DFT results

crystal, symmetry, system, theory, EA [eV]
zinc-blende SiGe, F-43m, "(110) surface, 4.0 Å film, hydrogen-capped", revTPSS, 2.90